First-principles data

Crystal & Space group & Theory & Result \\
\hline
Mn3P4O14 & P1, #1 & r2SCAN+U & valence band effective density of states Nv at room temperature 5.5e+20 per cm³; separation of the two highest valence bands in the VBM spin channel 0.00 eV; depth of the opposite-spin valence-band top below the VBM 1.31 eV \\
NiAg6Cl12 & R-3, #148 & r2SCAN+U+rVV10 & N_4d(EF) of Ag in states/(eV·Ag atom) 0.50; N_3d(EF) of Ni in states/(eV·Ni atom) 0.13; N_3p(EF) of Cl in states/(eV·Cl atom) 0.44 \\
ThK2TeO6 & Fm-3m, #225 & DFT-r2SCAN & electric field gradient (EFG) Vzz at potassium nuclei 0.00 ×10²¹ V/m²; electric field gradient (EFG) Vzz at thorium nuclei 0.00 ×10²¹ V/m²; electric field gradient (EFG) Vzz at tellurium nuclei 0.00 ×10²¹ V/m²; electric field gradient (EFG) Vzz at oxygen nuclei 10.6 ×10²¹ V/m²; η of the EFG at O 0.00; O quadrupolar coupling constant CQ (absolute value) 6.54 MHz \\
Mo6LuSe8 & R-3, #148 & DFT-r2SCAN & wavelength of the reflectance dip 400 nm; minimum reflectance of the dip 41 % \\